{"formula": "gaseous Pt(MeCp)Me2(NH2)", "case": "name: amidodimethyl(methylcyclopentadienyl)platinum", "xc": "ωB97M-V without VV10//ωB97X-D3(BJ)", "remark": "not checked against measurements", "mean static electronic polarisability [Å³]": 21.3}
{"formula": "gaseous Cu(nacnac)(NCMe)", "case": "name: (acetonitrile)(N,N'-dimethyl-2,4-pentanediiminato)copper", "xc": "ωB97M-V without VV10//ωB97X-D3(BJ)", "remark": "not checked against measurements", "mean static electronic polarisability [Å³]": 24.7}
{"formula": "gaseous MgCp(vinyl)", "case": "name: (cyclopentadienyl)(vinyl)magnesium", "xc": "ωB97M-V without VV10//ωB97X-D3(BJ)", "remark": "not checked against measurements", "mean static electronic polarisability [Å³]": 15.1}
{"formula": "gaseous Y(NH2)(NMe2)2", "case": "name: amidobis(dimethylamido)yttrium", "xc": "ωB97M-V without VV10//ωB97X-D3(BJ)", "remark": "not checked against measurements", "mean static electronic polarisability [Å³]": 18.5}
{"formula": "gaseous CoCp(PF3)", "case": "name: (cyclopentadienyl)(trifluorophosphine)cobalt", "xc": "ωB97M-V without VV10//ωB97X-D3(BJ)", "remark": "not checked against measurements", "mean static electronic polarisability [Å³]": 15.6}
{"formula": "gaseous CrCp(OH)", "case": "name: (cyclopentadienyl)(hydroxo)chromium", "xc": "ωB97M-V without VV10//ωB97X-D3(BJ)", "remark": "not checked against measurements", "mean static electronic polarisability [Å³]": 12.8}
{"formula": "gaseous WCl4(OiPr)2", "case": "name: tetrachlorodiisopropoxotungsten", "xc": "ωB97M-V without VV10//ωB97X-D3(BJ)", "remark": "not checked against measurements", "mean static electronic polarisability [Å³]": 29.5}